C<sub>2</sub>H<sub>7</sub>GdO<sub>8</sub>S in P-1; r2SCAN+rVV10 and HSE06; strongest infrared line 3418 cm-1; strongest infrared line's intensity 1934 km/mol; total infrared intensity 13702 km/mol; highest polar longitudinal frequency 3601 cm-1
SnZn<sub>2</sub>GeN<sub>4</sub> in Pmn2<sub>1</sub>; r2SCAN; strongest infrared line 465 cm-1; strongest infrared line's intensity 1203 km/mol; total infrared intensity 6986 km/mol; highest polar longitudinal frequency 756 cm-1
Ba<sub>2</sub>Sc<sub>2</sub>B<sub>4</sub>O<sub>11</sub> in C2/c; r2SCAN; strongest infrared line 1307 cm-1; strongest infrared line's intensity 3536 km/mol; total infrared intensity 18817 km/mol; highest polar longitudinal frequency 1437 cm-1
In<sub>5</sub>CuSe<sub>8</sub> in P-42m; r2SCAN+rVV10 and r2SCAN; strongest infrared line 161 cm-1; strongest infrared line's intensity 417 km/mol; total infrared intensity 2360 km/mol; highest polar longitudinal frequency 236 cm-1
YAs3O9 in Cc; r2SCAN; strongest infrared line 849 cm-1; strongest infrared line's intensity 1005 km/mol; total infrared intensity 8454 km/mol; highest polar longitudinal frequency 1022 cm-1
MgSb<sub>2</sub>O<sub>6</sub> in P4<sub>2</sub>/mnm; r2SCAN; strongest infrared line 650 cm-1; strongest infrared line's intensity 2106 km/mol; total infrared intensity 6649 km/mol; highest polar longitudinal frequency 797 cm-1
Ba<sub>2</sub>Se<sub>3</sub>O<sub>8</sub> in P-1; r2SCAN; strongest infrared line 529 cm-1; strongest infrared line's intensity 883 km/mol; total infrared intensity 6274 km/mol; highest polar longitudinal frequency 876 cm-1
Al<sub>2</sub>InN<sub>3</sub> in Cc; r2SCAN; strongest infrared line 606 cm-1; strongest infrared line's intensity 1281 km/mol; total infrared intensity 6005 km/mol; highest polar longitudinal frequency 834 cm-1
BaLaBS4 in P21/m; r2SCAN; strongest infrared line 146 cm-1; strongest infrared line's intensity 501 km/mol; total infrared intensity 2908 km/mol; highest polar longitudinal frequency 652 cm-1
IrIn<sub>2</sub>BiO<sub>8</sub> in Cmmm; r2SCAN and PBEsol+U; strongest infrared line 552 cm-1; strongest infrared line's intensity 2930 km/mol; total infrared intensity 10757 km/mol; highest polar longitudinal frequency 675 cm-1
RbYTe<sub>2</sub>O<sub>6</sub> in Pnma; r2SCAN; strongest infrared line 690 cm-1; strongest infrared line's intensity 1832 km/mol; total infrared intensity 5853 km/mol; highest polar longitudinal frequency 822 cm-1
Bi<sub>5</sub>Gd<sub>3</sub>O<sub>12</sub> in I-43m; r2SCAN and HSE06; strongest infrared line 400 cm-1; strongest infrared line's intensity 5864 km/mol; total infrared intensity 17883 km/mol; highest polar longitudinal frequency 647 cm-1
AlIn<sub>3</sub>Sb<sub>4</sub> in I-42m; r2SCAN+rVV10 and r2SCAN; strongest infrared line 295 cm-1; strongest infrared line's intensity 383 km/mol; total infrared intensity 1190 km/mol; highest polar longitudinal frequency 309 cm-1
Ca2AgBiS4 in Fmm2; r2SCAN; strongest infrared line 135 cm-1; strongest infrared line's intensity 1130 km/mol; total infrared intensity 5138 km/mol; highest polar longitudinal frequency 302 cm-1
alumotantite (TaAlO<sub>4</sub>); r2SCAN; strongest infrared line 437 cm-1; strongest infrared line's intensity 1106 km/mol; total infrared intensity 8193 km/mol; highest polar longitudinal frequency 867 cm-1
La2CuPdO6 in P21/c; PBEsol+U; strongest infrared line 571 cm-1; strongest infrared line's intensity 1181 km/mol; total infrared intensity 7705 km/mol; highest polar longitudinal frequency 624 cm-1